Computed values

According to DFT (PBEsol), orthorhombic As1 Ga1 In4 Sb4 (#44) (at 3 GPa) has a lowest optical phonon frequency at Γ (imaginary shown as negative) of 23.99 cm-1.
According to DFT (PBEsol), tetragonal Ca2 Ga1 Nb1 O6 (#87) has a lowest optical phonon frequency at Γ (imaginary shown as negative) of -129.2 cm-1, a relative permittivity εr (electronic contribution, averaged over directions) of 4.847, a zero-frequency electronic refractive index (directional average) of 2.201 and a Δn (ne − no) of 0.027.
According to HSE06 hybrid DFT, rhombohedral Ga1 Ru1 Sr2 (#160) (+0.75% biaxial strain in the (0001) plane) has a lowest optical phonon frequency at Γ (imaginary shown as negative) of 70.95 cm-1.
According to rVV10, trigonal Pt2 Se3 Te3 Ti1 (#156) has a lowest optical phonon frequency at Γ (imaginary shown as negative) of 25.76 cm-1.
At the HSE06 hybrid DFT level, tetragonal Br4 Ca1 Cs2 I2 Sr1 (#139) (on the lattice of Cs2SrMnI2Br4) shows a lowest optical phonon frequency at Γ (imaginary shown as negative) of -39.06 cm-1.
According to rev-vdW-DF2, rhombohedral As3 In4 Sb1 (#160) has a lowest optical phonon frequency at Γ (imaginary shown as negative) of 27.58 cm-1.
According to Stillinger-Weber (force field), rhombohedral Cd2 Hg2 Te5 Zn1 (#160) has a lowest optical phonon frequency at Γ (imaginary shown as negative) of 23.98 cm-1.
According to BLYP, CsCl-type NiMn (+3% uniaxial strain along [001]) has a lowest optical phonon frequency at Γ (imaginary shown as negative) of 204.6 cm-1.
According to PET-OMAD-S (machine-learned potential), rhombohedral As2 Sc3 (#166) has a lowest optical phonon frequency at Γ (imaginary shown as negative) of -39.48 cm-1.
According to r2SCAN+D3(BJ), monoclinic Hf1 S5 Se1 Sn2 (#8) (-4.5% uniaxial strain along [001]) has a lowest optical phonon frequency at Γ (imaginary shown as negative) of 39.54 cm-1.
According to DFT (PBEsol), tetragonal Ba1 Pt1 Te1 (#109) has a lowest optical phonon frequency at Γ (imaginary shown as negative) of 36.38 cm-1.
At the r2SCAN meta-GGA level, TiNi2Si2 (I4/mmm) shows a lowest optical phonon frequency at Γ (imaginary shown as negative) of 168.4 cm-1.
According to DFT (PBEsol), tetragonal Ga1 Pt1 Rh2 (#123) has a lowest optical phonon frequency at Γ (imaginary shown as negative) of 112.6 cm-1.
At the DFT (PBEsol) level, MgInAlSe4 (I-4) (+0.5% biaxial strain in the (110) plane) shows a lowest optical phonon frequency at Γ (imaginary shown as negative) of 66.93 cm-1, a relative permittivity εr (electronic contribution, averaged over directions) of 6.213 and a zero-frequency electronic refractive index (directional average) of 2.493.
According to DFT (PBEsol), orthorhombic Cr1 Hf2 N1 (#71) (on the lattice of Hf2TiN) has a lowest optical phonon frequency at Γ (imaginary shown as negative) of 121.9 cm-1.
According to DFT (PBEsol), cubic Ag1 N1 Ni3 (#221) (+1.5% biaxial strain in the (001) plane) has a lowest optical phonon frequency at Γ (imaginary shown as negative) of 144.5 cm-1.
At the DFT (PBEsol) level, tetragonal Ga1 Ni1 Zn1 (#131) shows a lowest optical phonon frequency at Γ (imaginary shown as negative) of 66.28 cm-1, a phonon-limited in-plane resistivity ρab at 300 K of 6.353 μΩ-cm, a ρc (phonon-limited, 300 K) of 10.61 μΩ-cm, an electron-phonon mass enhancement parameter λ of 0.260 and an electron mean free path λ (300 K) of 14.78 nm.
According to PET-MAD-S 1.6 (machine-learned potential), hexagonal Au1 Ga3 Mg3 Pt2 (#189) (remark: doubtful: it relaxed to a cell whose proportions differ from the given one's by over 8%) has a lowest optical phonon frequency at Γ (imaginary shown as negative) of 50.94 cm-1.
According to r2SCAN meta-GGA, scheelite-type ScVO4 (#88) has a lowest optical phonon frequency at Γ (imaginary shown as negative) of 184.6 cm-1, an average κL at 300 K of 5.476 W/(m·K), a basal-plane (⊥ c) lattice thermal conductivity at T = 300 K of 6.146 W/(m·K), a lattice thermal conductivity in the c direction at 300 K of 4.134 W/(m·K) and an isotropic average of the lattice thermal conductivity tensor at 300 K in the absence of isotopic disorder of 5.478 W/(m·K).
According to AM05, C15 NbCr2 (Fd-3m) has a lowest optical phonon frequency at Γ (imaginary shown as negative) of 195.1 cm-1.
At the r2SCAN meta-GGA level, tetragonal S1 Sc2 (#139) shows a lowest optical phonon frequency at Γ (imaginary shown as negative) of 134.0 cm-1.
At the DFT (PBEsol) level, orthorhombic Be4 Ti1 Zr1 (#71) shows a lowest optical phonon frequency at Γ (imaginary shown as negative) of 87.29 cm-1.
At the r2SCAN meta-GGA level, monoclinic Ca3 O8 P2 (#12) shows a lowest optical phonon frequency at Γ (imaginary shown as negative) of -47.20 cm-1, a relative permittivity εr (electronic contribution, averaged over directions) of 3.035 and a zero-frequency electronic refractive index (directional average) of 1.742. In the lab, Ca3 O8 P2 (β (whitlockite), R3c) shows a refractive index of 1.629 (at 589 nm).
According to DFT (PBEsol), tetragonal Ba2 O1 (#129) has a lowest optical phonon frequency at Γ (imaginary shown as negative) of 49.19 cm-1.